Cs₂NiAuO₄ (space group Fdd2); r2SCAN+U+rVV10; electron density of states mass: 17 m_e; effective density of conduction states at 300 K: 1.8e+21 per cm³; distance to the next conduction band of its spin: 0.00 eV; hole mass: 2.5 m_e; hole density of states mass: 3.2 m_e; effective density of valence states at 300 K: 1.4e+20 per cm³
TlCuPuS₃ (space group Cmcm); r2SCAN; electron density of states mass: 5.8 m_e; effective density of conduction states at 300 K: 3.5e+20 per cm³; distance to the next conduction band of its spin: 0.00 eV; distance to the conduction bottom of the other spin: 1.25 eV; hole mass: 2.9 m_e; hole density of states mass: 3.5 m_e
K₂RaSnTe₄ (space group I4̄2m); r2SCAN+rVV10; electron density of states mass: 0.39 m_e; effective density of conduction states at 300 K: 6.1e+18 per cm³; distance to the next conduction band: 1.70 eV; hole mass: 0.94 m_e; hole density of states mass: 1.2 m_e; effective density of valence states at 300 K: 3.1e+19 per cm³
CsPb(HF₂)₃ (space group R3̄); r2SCAN; electron density of states mass: 4.5 m_e; effective density of conduction states at 300 K: 2.4e+20 per cm³; distance to the next conduction band: 0.19 eV; hole mass: 9.7 m_e; hole density of states mass: 7.7 m_e; effective density of valence states at 300 K: 5.4e+20 per cm³
PbZrSiO₅ (space group C2/c); r2SCAN; electron density of states mass: 4.1 m_e; effective density of conduction states at 300 K: 2.1e+20 per cm³; distance to the next conduction band: 0.27 eV; hole mass: 1.3 m_e; hole density of states mass: 1.5 m_e; effective density of valence states at 300 K: 4.6e+19 per cm³
ZnRhF₆ (space group R3̄); r2SCAN; electron density of states mass: 8.3 m_e; effective density of conduction states at 300 K: 6e+20 per cm³; distance to the next conduction band of its spin: 2.30 eV; distance to the conduction bottom of the other spin: 1.95 eV; hole mass: 9.9 m_e; hole density of states mass: 20 m_e
hexagonal ZnIn₂S₄ (space group P6₃mc); r2SCAN+rVV10; electron density of states mass: 0.17 m_e; effective density of conduction states at 300 K: 1.8e+18 per cm³; distance to the next conduction band: 0.39 eV; hole mass: 0.81 m_e; hole density of states mass: 2.4 m_e; effective density of valence states at 300 K: 9.2e+19 per cm³
Hf₂TiNi₄Sb₄ (space group I4̄2m); r2SCAN; electron density of states mass: 2.1 m_e; effective density of conduction states at 300 K: 7.9e+19 per cm³; distance to the next conduction band: 0.00 eV; hole mass: 0.65 m_e; hole density of states mass: 1.9 m_e; effective density of valence states at 300 K: 6.8e+19 per cm³